Simulation summary

- ReWS$_{4}$, Se-for-S substitution (site 3 of 4) in a sheet, 1 of 24 replaced: DFT-LDA (remark: doubtful) work function 5.89 eV
- rhombohedral WTa$_{2}$ZrC$_{4}$(11-20) surface (R3m, no. 160), 6.3 Å thick: GGA-PBEsol work function 4.01 eV
- monoclinic In$_{2}$Ba$_{3}$Ge$_{4}$(001) surface (C2/m, no. 12), 17.4 Å thick: r2SCAN+SOC work function 3.53 eV
- Au4Ag4Sn (I4/mmm), (110) surface, 6.3 Å film: HSE06 hybrid DFT work function 4.42 eV
- hexagonal Ga$_{3}$PdRh$_{2}$Sc$_{3}$(10-10) surface (P-62m, no. 189), 6.2 Å thick: GGA-PBEsol work function 3.64 eV
- orthorhombic InPt$_{4}$(001) surface (Imma, no. 74), 20.8 Å thick: rev-vdW-DF2 work function 4.95 eV
- Ir4Al (I4/m), (100) surface, 9.0 Å film: optPBE-vdW work function 5.07 eV
- monoclinic Mo$_{3}$Hf$_{2}$Si$_{4}$(010) surface (P2$_{1}$/c, no. 14), 13.4 Å thick: r2SCAN meta-GGA work function 3.79 eV
- tetragonal Y$_{3}$Ge$_{2}$(101) surface (P4/mbm, no. 127), 3.7 Å thick: r2SCAN+SOC work function 3.05 eV
- cubic AuPdCa$_{2}$(110) surface (Fm-3m, no. 225), 5.0 Å thick: r2SCAN meta-GGA work function 2.59 eV
- GaY$_{6}$As$_{2}$, (10-10)-oriented slab, ~14 Å thick, indexed on the ordered crystal's axes, outermost Y replaced by Sc: HSE12s work function 2.91 eV
- rhombohedral In$_{4}$Ni$_{2}$Mg(10-11) surface (R-3m, no. 166), 11.1 Å thick: HSE06 hybrid DFT work function 3.84 eV